Simulation summary

cubic ScAl (Pm-3m, No. 221), indium at the aluminum position (In_{Al}), chemical-potential range limited by precipitation of the pure elements or by vacancies forming spontaneously, without other compounds as competing phases by RPBE on r²SCAN geometries (remark: not checked against measurements) => solution energy (Sc-rich, In from bulk In) -0.58 eV, solution energy (Al-rich, In from bulk In) 0.28 eV
tetragonal Ti2N (P42/mnm, No. 136), V_N–He complex, He coordination: 4 Ti, includes vacancy creation, reference states: gaseous He, pure element for removed N by PBEsol on rescaled r²SCAN geometries (remark: not checked against measurements) => solution energy (without zero-point energy) 7.22 eV, solution energy (with zero-point energy from r2SCAN) 7.30 eV
orthorhombic ZrSi2 (Cmcm, No. 63), aluminum at the silicon position (Al_{Si}), most favorable crystallographically distinct site, rich conditions limited only by the pure elements or spontaneous vacancies, no other intermetallics or compounds included by PBEsol on r²SCAN geometries (remark: not checked against measurements) => solution energy (Zr-rich, Al from bulk Al) -1.07 eV, solution energy (Si-rich, Al from bulk Al) 0.07 eV
hexagonal MoP (P-6m2, No. 187), rhodium in an interstitial position (Rh_{i}) by r²SCAN (remark: not checked against measurements) => solution energy (against bulk Rh) 4.59 eV
cubic NiAl (Pm-3m, No. 221), helium in an interstitial position (He_{i}), lowest-energy site, relative to He gas by r²SCAN+rVV10 on rescaled r²SCAN geometries (remark: not checked against measurements) => solution energy (without zero-point energy) 5.01 eV, solution energy (with zero-point energy from r2SCAN) 5.11 eV
Y atom inserted into amorphous ZrO2, q = +3, midgap Fermi level, mean over the most stable site in each supercell by DD-PBE0 on r²SCAN geometries (remark: not checked against measurements; a learned potential made the glass) => solution energy (against a free Y atom) -10.71 eV
trigonal Nb2N (P-31m, No. 162), V_N–Cl complex, most favorable of the nonequivalent N sites, Cl in 6-fold Nb coordination, counting the cost of creating the vacancy, chemical potentials of Cl from gaseous Cl2 and of N from its elemental phase by r²SCAN (remark: not checked against measurements) => solution energy (without zero-point energy) 5.07 eV, solution energy (with zero-point energy) 5.12 eV
cubic HfC (Fm-3m, No. 225), aluminum at the hafnium position (Al_{Hf}), chemical-potential range limited by precipitation of the pure elements or by vacancies forming spontaneously, without other compounds as competing phases by optB86b-vdW on r²SCAN geometries (remark: not checked against measurements) => solution energy (Hf-rich, Al from bulk Al) 3.28 eV, solution energy (C-rich, Al from bulk Al) 1.87 eV
cubic TiC (Fm-3m, No. 225), tantalum in an interstitial position (Ta_{i}) by RPBE on r²SCAN geometries (remark: not checked against measurements; it pushes an atom of Ti off its site) => solution energy (against bulk Ta) 7.29 eV
an extra Sb atom in hydrogenated amorphous silicon, with 10% H, charge +1, Fermi level at mid-gap, mean over cells' lowest sites by HSE06 on r²SCAN geometries (remark: not checked against measurements; a learned potential made the glass; the glass settled further in some cells) => solution energy (against a free Sb atom) -2.47 eV
cubic PtAl2 (Fm-3m, No. 225), yttrium at the aluminum position (Y_{Al}), chemical-potential range limited by precipitation of the pure elements or by vacancies forming spontaneously, without other compounds as competing phases by optB86b-vdW on r²SCAN geometries (remark: not checked against measurements; may not be converged with the cell's size) => solution energy (Pt-rich, Y from bulk Y) -0.85 eV, solution energy (Al-rich, Y from bulk Y) 0.47 eV
cubic W (Pm-3n, No. 223), substitutional cadmium dopant (Cd_{W}), lowest-energy inequivalent site by RPBE on r²SCAN geometries (remark: not checked against measurements) => solution energy (against bulk Cd) 2.47 eV
vitreous HfAl2O5, one triplet O2 molecule, most stable location in one simulation box, center-to-nearest-atom distance in undisturbed glass: 2.04 Å, shortest O···O contact: 2.21 Å by r²SCAN+rVV10 (remark: not checked against measurements; a learned potential made the glass; bonds of the glass change; the search can miss sites where the gas takes an electron or reacts; the gas is partly an ion, which semilocal DFT favours; some of the gas's spin passes to the glass) => solution energy (from the free gas, negative if bound) 1.52 eV, zero-point correction to the solution energy 0.07 eV
Al3Sc (Pm-3m), Zr on Al's site by optB86b-vdW on r²SCAN geometries (remark: not checked against measurements) => solution energy (against bulk Zr and bulk Al) 1.08 eV
vitreous As2Se3, one He atom, most favorable site in one cell, center to nearest glass atom 3.27 Å before insertion, shortest contact after insertion 3.38 Å for He–Se by rev-vdW-DF2 on r²SCAN+rVV10 geometries (remark: not checked against measurements; a learned potential made the glass) => solution energy (from the free gas, negative if bound) -0.02 eV
HfN (Fm-3m), In on N's site by r²SCAN (remark: not checked against measurements) => solution energy (against bulk In and N2) 11.23 eV
Sn atom inserted into amorphous ZrO2, q = +1, midgap Fermi level, mean over the most stable site in each supercell by HSE06 on r²SCAN geometries (remark: not checked against measurements; a learned potential made the glass; charge or spin leaves the guest in some cells) => solution energy (against a free Sn atom) -1.60 eV
Ta2C (P-3m1), Ti on Ta's site, rich limits set by the pure elements or spontaneous vacancies, ignoring other compounds by RPBE on r²SCAN geometries (remark: not checked against measurements) => solution energy (Ta-rich, Ti from bulk Ti) -0.12 eV, solution energy (C-rich, Ti from bulk Ti) -1.11 eV
cubic NiSi2 (Fm-3m, No. 225), palladium at the silicon position (Pd_{Si}), chemical-potential range limited by precipitation of the pure elements or by vacancies forming spontaneously, without other compounds as competing phases by optB86b-vdW on r²SCAN geometries (remark: not checked against measurements; may not be converged with the cell's size) => solution energy (Ni-rich, Pd from bulk Pd) -1.37 eV, solution energy (Si-rich, Pd from bulk Pd) -0.88 eV
NbSi2 (P6222), Ru on Si's site, rich limits set by the pure elements or spontaneous vacancies, ignoring other compounds by PBEsol on r²SCAN geometries (remark: not checked against measurements) => solution energy (Nb-rich, Ru from bulk Ru) 1.07 eV, solution energy (Si-rich, Ru from bulk Ru) 2.06 eV
TaC (Fm-3m), Sn on Ta's site, rich limits set by the pure elements or spontaneous vacancies, ignoring other compounds by r²SCAN (remark: not checked against measurements) => solution energy (Ta-rich, Sn from bulk Sn) 4.78 eV, solution energy (C-rich, Sn from bulk Sn) 4.15 eV
tetragonal Ta4N5 (I4/m, No. 87), V_Ta–O complex, V_Ta-trapped O, 3 Ta/1 N coordination, host N relaxed away from lattice sites, V_Ta formation counted, O delivered by H2O with H2 evolved, pure Ta reference by PBEsol on rescaled r²SCAN geometries (remark: not checked against measurements) => solution energy (without zero-point energy) 5.40 eV, solution energy (with zero-point energy from r2SCAN) 5.18 eV
an extra Ge atom in organosilicate glass (SiCOH) with one methyl group to each Si, charge +2, Fermi level at mid-gap, mean over cells' lowest sites by DD-PBE0 on r²SCAN geometries (remark: not checked against measurements; the glass is a bond-switching model) => solution energy (against a free Ge atom) 0.42 eV
hexagonal TaN (P-62m, No. 189), rhenium at the tantalum position (Re_{Ta}), most favorable crystallographically distinct site, rich conditions limited only by the pure elements or spontaneous vacancies, no other intermetallics or compounds included by PBEsol on r²SCAN geometries (remark: not checked against measurements; may not be converged with the cell's size) => solution energy (Ta-rich, Re from bulk Re) 3.19 eV, solution energy (N-rich, Re from bulk Re) 0.50 eV